Calculated properties

When Al segregated at the Σ9 (114)[1-10] symmetric tilt grain boundary in fcc Cu (lowest-energy site, one solute atom per 1.08 nm²) is calculated with r2SCAN, the shortest Al-Cu distance from the solute is 2.55 Å, the Bader charge of the Al solute is 1.46 e and the Voronoi volume of the Al solute is 12.8 Å³.